First-principles data

reaction AlCl2F* → AlClF* + Cl* on Al-terminated D023-ZrAl3(110) / RPBE//rev-vdW-DF2 / activation barrier relative to the adsorbed reactant 0.17 eV / transition-state energy relative to the gas-phase reactant -1.38 eV
amorphous indium gallium oxide with an atomic In:Ga ratio of 1:5, O atom (bonded to 1 In and 2 Ga at 1.84 to 2.19 Å), defect-free, quenched sample 4 / LAK on r²SCAN geometries (remark: such values missed their lab check; a learned potential made the glass) / ¹⁷O QCC (C_Q) 6.09 MHz
out-diffusion of nitrogen at the (111) face of platinum, the most weakly bound atom of an adsorbed layer of 10.6 N atoms/nm² (5 per cell), with the others left on the surface, from its most stable site 2.15 to 4.3 Å deep to that up to 2.15 Å deep / rev-vdW-DF2 + harmonic transition-state theory (remark: not checked against measurements) / log₁₀(k/s⁻¹) at 200 °C -5.2 / log₁₀(k/s⁻¹) at 300 °C -2.0 / log₁₀(k/s⁻¹) at 400 °C 0.3
diamond-cubic Ge in Fd-3m, Ga on Ge's site next to Sb on Ge's site, in its lowest form at each charge / DFT-r2SCAN / relaxation volume in charge state 0 11.9 Å³ / dE_f/dε for biaxial strain in the (001) plane, tension positive, q = 0 -69 meV/% / dE_f/dε for uniaxial stress ∥ [110] (ε > 0 in tension, q = 0, min. over orientations) -35 meV/% / strain derivative of the defect formation energy for uniaxial stress along [110] (tensile strain positive), charge state 0, maximum over defect orientations -33 meV/%
the reaction Ni(iPr-amd)2(g) + 4 AlH3(N(CH3)3)(g) → NiAl3(s) + AlH2(iPr-amd)(g) + 4 N(CH3)3(g) + 2 CH3CHCH2(g) + CH3CN(g) + 9/2 H2(g) + NH3(g), iPr-amd: N,N'-diisopropylacetamidinate / r²SCAN+rVV10//rev-vdW-DF2 (remark: this method missed its lab check, putting depositions too far uphill) / reaction energy from total electronic energies -0.99 eV / reaction free energy at 200 °C with each gas at 1 bar -7.24 eV / reaction free energy at 300 °C with each gas at 1 bar -8.44 eV / reaction free energy at 400 °C with each gas at 1 bar -9.64 eV
MgSiO3 in the amorphous state, one N2 molecule, at one cell's bottleneck, in a ring of 3 Mg, 3 Si and 6 O atoms, centred 1.86 Å from the nearest atom of the undisturbed glass, closest contact N to O 2.41 Å / rev-vdW-DF2 on r²SCAN+rVV10 geometries (remark: not checked against measurements; a learned potential made the glass; bonds of the glass change; one of the path's saddles is unconfirmed, so the barrier may be too low; a lower path may be missing) / permeation barrier (highest point on the lowest-barrier path through the glass, relative to the free gas) 3.67 eV / diffusion activation energy E_D (maximum along the most favourable pathway through the glass, measured from the most stable site) 3.20 eV
gaseous SnMeI, name: iodo(methyl)tin / binary-encounter-Bethe (BEB) theory on G0W0 levels//ωB97X-D3(BJ) (remark: this method missed its lab check) / maximum total electron-impact ionization cross section 13.9 Å²
beta-Ga2O3 in C2/m, (C_O + Fe_Ga) complex, charge +1, spin 2, on the Ga site with 6 O at a mean 2.00 Å and the O site with 3 Ga at a mean 1.87 Å, about Cs symmetry, nucleus: O with 2 Ga at 1.84 to 1.95 Å and 1 Fe at 1.93 Å, 1.93 Å from the atom with the most spin, mean of 2 alike / r²SCAN on HSE06 geometries (remark: may be spin-contaminated) / ¹⁷O nuclear quadrupole coupling e²Qq/h 3.89 MHz / atomic spin population (Voronoi partitioning) 0.146 electrons
NH2/NH-terminated β-Si3N4(10-10) (4.5 NH2/nm², 4.5 NH/nm²), etch step (*N)3Si(NH2) + HCl(g) → (*N)2SiCl(NH2) + *NH (HCl breaking the Si-N back bond), 1.32 nm² cell / transition-state theory on HSE06-D3(BJ)//r²SCAN+rVV10 (remark: r2SCAN+rVV10 missed its lab check on barriers; a higher saddle may lie on the way; a proton is already shared or passed in the adsorbed state; the saddle covers only a later part of the step) / log₁₀ of the surface reaction rate constant k (s⁻¹) from the adsorbed state at 25 °C -26.6 / log₁₀ of the surface reaction rate constant k (s⁻¹) from the adsorbed state at 250 °C -9.8 / log₁₀ of the surface reaction rate constant k (s⁻¹) from the adsorbed state at 600 °C -0.8
aqueous cleavage of the Ga-O bond of Ga(OH)2(H2O)-OSn(OH)3 (a cluster model of an oxide of In, Ga, Zn or Sn, such as IGZO or ITO) by HF with H3O⁺, 3 further explicit waters, etchant at 1 mol/L, its parts already together, a path on which the metal first binds the new group / r²SCAN-D4/SMD//B3LYP-D4 (remark: this method missed its lab check; the metal has fewer neighbors than in many solids, so may react far more easily than its film; the metal may hold too few waters; ωB97M-V's barriers on metals are below measured ones; forms with a further bridge, which can be much lower, were left out) / Gibbs free energy of activation ΔG‡ at 25 °C for the greatest climb from the reactants or any previously reached minimum 48.4 kJ mol⁻¹ / log10 of the Eyring rate constant per bond (s⁻¹) at 25 °C and 1 M preassociated etchant 4.3
In(OH)2(H2O)–AsH2 + H3O⁺(aq) (In–As acid hydrolysis, InAs cluster model), 2 further explicit waters, etchant at 1 mol/L, hydrolysis / LC-ωPBE-D3(BJ)/SMD//B3LYP-D4 (remark: this method missed its lab check; the change with temperature is unreliable; the metal has fewer neighbors than in many solids, so may react far more easily than its film; the metal may hold too few waters; ωB97M-V's barriers on metals are below measured ones) / decadic logarithm of the Eyring–Polanyi rate per bond in s⁻¹ at 80 °C with etchant at 1 mol dm⁻³ 0.6 / decadic logarithm of the Eyring–Polanyi rate per bond in s⁻¹ at 160 °C with etchant at 1 mol dm⁻³ 2.7
YF3(010), reaction YI3* → Y vacancy + YI3(g) at a top Y atom (originally bonded to 8 F), 1.66 nm² cell / HSE06-D3(BJ)//r²SCAN+rVV10 (remark: not checked against measurements) / energy required for desorption of the etch product 6.08 eV